DFT results

DFT-HSE06 run on rhombohedral ordered Cd0.5Zn0.5Se (space group R3m, #160), (11-20) slab, t_film = 4.1 Å finished: E_vac − E_CBM = 3.37 eV
DFT-PBEsol run on tetragonal InSc8S4 (space group I4/m, #87) finished: formation energy = -1.30 eV/atom
OFR2 run on Ti3WO8 (space group P2) finished: magnetization M = 0.17 Bohr magnetons per atom
BEEF-vdW run on MoNi2Si3 (space group R3m), W substituting for Mo, 1 in 4 finished: N(E) within ~0.4 eV of EF = 0.425 states/eV per atom
BEEF-vdW run on Cr4InAlC2 (space group P-6m2), (11-20) surface, 7.2 Å film (remark: doubtful) finished: E_vac − EF = 4.25 eV
DFT-HSE06 run on trigonal Al3GaB2As6 (space group P3m1, #156), Se substituting for As (site 3 of 6), 1 out of 24 (remark: doubtful) finished: substitution energy E_sub = 0.49 eV
DFT-HSE06 run on tetragonal Ag5Sc4Mg (space group P4/mmm, #123), (101) slab, t_film = 9.8 Å finished: E_vac − EF = 3.57 eV
DFT-PBEsol run on NaZnHgGaO4 (space group I-4) finished: volumetric mass density = 6.428 g cm⁻³, average nearest-neighbour interatomic distance = 1.979 Å, a = 5.081 Å, length of lattice vector c = 8.460 Å, mean Hg–neighbor distance (4 nearest neighbors) = 2.270 Å, mean Zn–neighbor distance (4 nearest neighbors) = 1.965 Å
DFT-HSE06 run on LaAuGaAl2, (100) film, about 9 Å thick ({100} on the underlying tetragonal axes), with In for the outermost Al finished: E_vac − EF = 4.07 eV
HSE12 run on orthorhombic Cu2Au3Pd3 (space group Immm, #71), (100) slab, t_film = 9.8 Å finished: N(E) within ~0.2 eV of EF = 0.194 states/eV per atom
DFT-r2SCAN run on trigonal BiFr2F6 (space group P-3m1, #164) finished: formation energy = -2.61 eV/atom
MACE-MPA-0 (machine-learned potential) run on In6GaB3P4As6 (space group C2) finished: shear modulus (VRH average) = 25.76 GPa, Hill Young's modulus EH = 68.67 GPa, ω_max(Γ) of the simulation cell = 416.3 1/cm, alloy formation enthalpy from the Imm2 parent compounds In3Ga2P2As3 and In3B2P2As3 = 19.20 meV per atom, Poisson's ratio νH in the Hill approximation = 0.333, estimated Vickers hardness (empirical correlation) = 3.890 GPa
DFT-PBEsol run on WMoSSe3 (space group P21/m), sheet, 1 layer finished: calculated Eg = 1.57 eV
optB88-vdW run on monoclinic MoNbTa3S10 (space group Cm, #8), Se substituting for S (site 7 of 10), 1 out of 30 (remark: doubtful: the average over energy may be far from the value at the Fermi level itself, and can even change the other way) finished: N(E) within ~0.4 eV of EF = 0.541 states/eV per atom
DFT-r2SCAN run on Sr4SiGeO8 (space group F222) finished: electron band mass = 0.42 mₑ
DFT-HSE06 run on hexagonal Al2FeZr6 (space group P-62m, #189) finished: N(E) within ~0.4 eV of EF = 0.779 states/eV per atom
DFT-r2SCAN run on monoclinic Rb2TeN2 (space group C2/c, #15) finished: a = 10.57 Å, length of lattice vector b = 6.086 Å, length of lattice vector c = 10.57 Å
MS1 run on åkermanite-type CuSr2Si2O7 finished: highest spin magnetic moment among all atomic sites = 0.737 Bohr magnetons
PBEsol+DMFT run on rhombohedral CoO8Cl2 (space group R-3, #148) finished: largest local d moment surviving at long times in the paramagnet = 2.863 Bohr magnetons, largest unscreened (instantaneous) d-shell local moment = 2.889 Bohr magnetons
HISS run on monoclinic Ni6PdCo3 (space group P21/m, #11) finished: calculated Eg = 0.00 eV
r²SCAN+SOC run on tetragonal CuRh2W (space group I4/mmm, #139), (100) slab, t_film = 7.7 Å finished: surface energy σ = 2.82 J/m²
r²SCAN+SOC run on rhombohedral ordered Ta0.5Nb0.5C (space group R3m, #160), S substituting for C (site 5 of 8), 12.5% S doping finished: N(E) within ~0.4 eV of EF = 0.336 states/eV per atom
DFT-r2SCAN run on DyAl3 (space group Pm-3m), (111) surface, 9.7 Å film finished: E_vac − EF = 3.72 eV
DFT-r2SCAN run on orthorhombic MoTa2Ti (space group Immm, #71) finished: a = 3.247 Å, length of lattice vector b = 4.623 Å, length of lattice vector c = 9.121 Å, volumetric mass density = 12.27 g cm⁻³, average nearest-neighbour interatomic distance = 2.727 Å, minimum nearest-neighbour distance = 2.694 Å
PET-OMat-S (machine-learned potential) run on orthorhombic AlFe3 (space group Immm, #71) finished: shear modulus (VRH average) = 47.54 GPa, Hill Young's modulus EH = 127.1 GPa, C11 = 257.2 GPa, C12 = 6.93 GPa, C13 = 124.7 GPa, C33 = 140.9 GPa [measured: AlFe3 (D03, Fm-3m): Young's modulus = 141 GPa (298 K)]
DFT-r2SCAN run on TaW4Ge2Si8 (space group I4/mmm), Ga substituting for Ge, 12.5% Ga finished: a = 3.237 Å, length of lattice vector c = 39.87 Å, avg. dopant–NN distance (10 neighbors) = 2.711 Å, change in average atomic volume = 0.000 %
MS-B86bl run on rhombohedral Cd2BaLi2Ge2 (space group R-3m, #166), In substituting for Ge, 1 out of 8 (remark: doubtful: it includes the strain energy of another functional's geometry) finished: substitution energy E_sub = 0.50 eV
AM05 run on orthorhombic Ag2RbKO4 (space group Amm2, #38) finished: volume = 20.7 A^3/atom
DFT (LDA) run on tetragonal AlCu5P (space group P4/mmm, #123), neutral Cu-site vacancy (12-fold site), 28-atom host supercell finished: N(E) within ~0.4 eV of EF = 0.330 states/eV per atom
DFT-PBEsol run on cubic Zr4O (space group Pm-3m, #221), neutral Zr-site vacancy (14-fold site), 40-atom host supercell finished: N(E) within ~0.4 eV of EF = 0.837 states/eV per atom
DFT-r2SCAN run on orthorhombic GaAl5Co5 (space group Imm2, #44) finished: mean Al–neighbor distance (12 nearest neighbors) = 2.599 Å
r²SCAN+SOC run on orthorhombic LaLiGe2 (space group Pnma, #62), (001) slab, t_film = 16.2 Å finished: N(E) within ~0.2 eV of EF = 0.228 states/eV per atom